First-principles data

NbWHf2Ge8 (Pmmm) was studied in PET-OMAD-S (machine-learned potential), where its bulk modulus K equals 136 GPa.